Calculated properties

amorphous InGaZnO₄ quenched at 270 K/ps, O atom (of a hydroxyl; neighbours Zn at 2.08 Å (which has 5 O), Zn at 2.11 Å (4 O), In at 2.19 Å (5 O); H at 0.975 Å; 0.98 Å from the defect) at interstitial H (charge +1; as a hydroxyl; nearest metals Zn at 2.5 Å, Zn at 2.5 Å, In at 2.7 Å, Ga at 3.0 Å and Ga at 3.0 Å) | r2SCAN (remark: such values missed their lab check; a learned potential made the glass) | ¹⁷O quadrupolar coupling constant C_Q -5.93 MHz | quadrupolar asymmetry parameter ηQ 0.49
amorphous SiO₂ with a methylated surface, used as a model of SiOCH, having 2.8 Si-CH₃ and 1.4 OH per square nanometer, hexamethyldisilazane adsorbed, 1.45 nm² cell | r2SCAN+rVV10 (remark: not checked against measurements; one patch of a glass that a learned potential made; the slab may have a lower form) | molecular adsorption energy (negative if bound) -0.98 eV
(1̄11) facet of monoclinic HfO₂ hydroxylated to 2.3 terminal and 2.3 bridging OH sites per nm², band of the C-H stretch of CH bonded to two C (5 modes per cell) at the reacting site after the step OH* + aniline → NHPh* + H2O, 1.3 nm² cell | rev-vdW-DF2 (remark: the product may have lower forms) | average bond length for the stretching mode 1.094 Å